Simulation summary

- InBi in F-43m, Sn substituting for In, 1 in 16: LDA density of states within about 0.4 eV of the Fermi level 0.158 states/eV per atom